First-principles data

Ca₃NiMnO₆ (space group R3̄c) by r2SCAN+U → formation energy -2.59 eV/atom
Y₅SiS₄ (space group I4/m) by r2SCAN → density 4.53 g/cm³, energy above competing phases 0 meV/atom, cohesive energy 5.76 eV/atom, states at Fermi level 0.34 per eV per atom
Nb3Se2 (space group I4/mmm), (001) surface by r2SCAN+rVV10 → surface energy 0.25 J/m2
SrCu₂O₄ (space group I4₁/a), element: O by r2SCAN → energy of a vacancy of O in a face 1.34 eV
Rb₂CaSiO₄ (space group I4̄) by HSE06 → computed band gap 5.04 eV
Nb3Fe3Al2 (space group C2/c) by r2SCAN → bulk modulus 158 GPa
Bi₂CdO₆ (space group P3̄1m) by HSE06 → computed band gap 1.36 eV
Zr₂RuPd₂Bi₂ (space group I4/mmm), (001) surface plane by r2SCAN → surface energy 0.11 J/m2
Pb₃ZrTi₂O₉ (space group Pmm2), (110) surface plane by r2SCAN → surface energy 0.90 J/m2
PtCu₃Be₄ (space group Im3̄m) by r2SCAN → formation energy -0.27 eV/atom
ZnBeTe₂ (space group I4̄2d) by a search for surface states (r2SCAN+rVV10) (remark: may differ on a face or cut of like energy) → computed semilocal surface band gap 2.17 eV
Na₅InO₄ (space group Pmmn) by r2SCAN → computed band gap 2.35 eV
CdSc₂Se₄ (space group Fd3̄m) by G0W0 from r2SCAN (with r2SCAN's spin-orbit coupling added) → computed least direct gap by G0W0 with spin-orbit coupling 1.71 eV, computed excess of the least direct gap over the band gap by G0W0 with spin-orbit coupling 0.00 eV
V2Ge2C (space group P63/mmc) by r2SCAN → density 6.56 g/cm³, energy above competing phases 75 meV/atom, cohesive energy 5.30 eV/atom, states at Fermi level 0.61 per eV per atom
Ca₅Ni₄V₆O₂₄ (space group I4₁22) by r2SCAN+U+rVV10 → bulk modulus 114 GPa
Sc4Hf3N8 (space group I4/mmm) by r2SCAN → bulk modulus 212 GPa